Crystal & Symmetry & System & Method & Remark & Result \\
\hline
OsAl & Pm-3m & Br trapped at a vacancy of Al, Br next to 8 Os and 6 Al & r2SCAN & rough, from a coarse k-mesh & relaxation volume 4.2 Å³ \\
aluminum nitride & - & Mg-Ti pair (Mg_Al–Ti_Al), ground-state configuration in each charge state & HSE06 & not checked against measurements & defect relaxation volume in charge state -1 at EF = E_VBM 9.6 Å³; relaxation volume at charge -1, Fermi level at the bottom of the conduction band 2.6 Å³; dE_f/dε_∥ ((001) biaxial strain, tension positive, charge state -1, EF = E_VBM) -372 meV/%; lowest slope of formation energy vs. tensile strain among defect orientations, uniaxial stress along [100], charge -1, Fermi level at the valence band maximum -135 meV/%; upper limit over orientations of the formation energy vs. tensile strain slope, uniaxial stress along [100], charge -1, Fermi energy at the valence band edge -127 meV/% \\
cubic yttrium oxide & Ia-3 & Ge-Hf pair (Ge_Y–Hf_Y), ground-state configuration in each charge state & DD-r2SCAN & not checked against measurements & relaxation volume of the defect with charge 0 -4.1 Å³; minimum dE_f/dε over defect orientations for biaxial tensile strain in the (001) plane, charge state 0 -27 meV/%; maximum dE_f/dε over defect orientations for biaxial tensile strain in the (001) plane, charge state 0 89 meV/%; dE_f/dε for uniaxial stress ∥ [110] (ε > 0 in tension, q = 0, min. over orientations) -24 meV/%; maximum ∂E_form/∂ε over orientations, uniaxial tension along [110] with lateral relaxation, charge state 0 75 meV/% \\
Si2N2O & Cmc21 & Al on Si's site next to a vacancy of N, in its lowest form at each charge & r2SCAN & the pair may not be bound; not checked against measurements & defect relaxation volume in charge state -2 at EF = E_VBM 11.8 Å³; relaxation volume at charge -2, Fermi level at the bottom of the conduction band -9.5 Å³; dE_f/dε_∥ ((001) biaxial strain, tension positive, charge state -2, EF = E_VBM) -301 meV/%; formation energy strain slope, uniaxial tension ∥ [100], q = -2, EF − E_VBM = 0 -121 meV/% \\